[PBEsol on HSE06 geometries] beta-Si3N4, Si_N, charge 0, spin 1/2, on the N site with 3 Si at a mean 1.73 Å, about C3h symmetry, nucleus: N with 3 Si at 1.71 to 1.74 Å, 3.04 Å from the atom with the most spin, mean of 6 alike (remark: this charge is never the stable one): isotropic hyperfine parameter A_iso of ¹⁴N = 5.16 MHz, ¹⁴N anisotropic hyperfine constant b (A∥ = a + 2b) = 0.80 MHz, ¹⁴N NQCC = -2.00 MHz, atomic spin population (Voronoi partitioning) = 0.017 electrons